DFT results

We ran r2SCAN meta-GGA on NbGdNaKO5 (space group P4/nmm) (remark: the magnetic order is undecided) and found that its maximum local magnetic moment is 6.90 μB, its Js is 0.62 T and its energy of the lowest non-ferromagnetic order relative to the ferromagnetic state is -1 meV per magnetic atom.
We ran r2SCAN, against HSE06's band edges on Pd at an interstitial site in Zr2ON2 (space group C2/m) and found that its EC − ED is 0.89 eV and its ionisation energy of the defect's deepest level with respect to the closer band edge is 0.89 eV.